DFT results

monoclinic hafnium oxide, Al–W complex (Al_Hf–W_Hf), charge -2, spin 3/2, about C1 symmetry, nucleus: Hf with 7 O at 2.02 to 2.27 Å, 3.36 Å from the atom with the most spin
functional: DD-PBE0 on HSE06 geometries
remark: hardly checked against measurements for such a metal; the isotropic part lacks core polarization
isotropic hyperfine coupling constant of ¹⁷⁷Hf: 7.46 MHz
¹⁷⁷Hf anisotropic hyperfine parameter b (A∥ = a + 2b): -0.25 MHz